{"formula": "hexagonal Nb₃CN₂", "sg": "P-6m2, hexagonal", "case": "(11-20) surface, 4.5 Å thick", "xc": "MACE-MPA-0 (machine-learned potential)", "E_surf [J/m^2]": 2.29}
{"formula": "CaCl2-type GeO₂", "sg": "Pnnm, orthorhombic", "case": "nitrogen substitutional on oxygen, doped at 1 in 16, biaxially strained by -1% in the (100) plane", "xc": "PBEsol+D3(BJ)", "remark": "doubtful: it includes the strain energy of another functional's geometry", "substitution energy [eV]": 4.32}